Simulation summary

hydroxylated monoclinic ZrO2(001), with 7.5 bridging OH per nm², recoil ejection of H from the surface, kick along the outward normal to the H atom, which has 1 H-O bond to the surface and is outermost, 1.07 nm² cell at 0 K | DFT-r2SCAN | H–O bond length to the surface before the recoil: 0.96 Å | initial Bader charge of the H recoil atom: 0.65 e | average Bader charge on the bonded O neighbours prior to recoil: -1.32 e